Simulation summary

Crystal  Symmetry  System  Functional  Remark  Result
Nb2Ru3Ag  R-3m, #166  -  PET-OMat-S (machine-learned potential)  without LO-TO splitting  highest zone-center phonon frequency 335 cm-1
SrSnGe2  P4/mmm, #123  under 0.5 GPa  DFT (PBE)  doubtful  density of states within about 0.2 eV of the Fermi level 0.511 states/eV per atom; mean Fermi velocity 5.511 10⁵ m/s
Ag3As  P63cm, #185  (0001) biaxial strain, ε = +1.5%  PET-OMAD-S (machine-learned potential)  -  energy relative to the unstrained cell 3.113 meV/atom; mean in-plane stress, positive in tension 1.856 GPa
Cs2AgInBr6  P4/mmm  -  optB88-vdW  -  density of states within about 0.2 eV of the Fermi level 0.123 states/eV per atom
ZrTiPb2  Pmma  -  r2SCAN meta-GGA  -  density of states within about 0.4 eV of the Fermi level 0.512 states/eV per atom
Sn5Si7  Cm  -  DFT (PBEsol)  -  density of states within about 0.4 eV of the Fermi level 0.099 states/eV per atom
ScCrH2  Pmmm, #47  -  r2SCAN meta-GGA  -  density of states within about 0.2 eV of the Fermi level 0.288 states/eV per atom; mean Fermi velocity 3.770 10⁵ m/s; spin polarisation near the Fermi level -7.47 %; largest spin moment on one atom 2.093 μB
Ga4N3P  P3m1, #156  -  r2SCAN meta-GGA  -  formation energy -0.40 eV/atom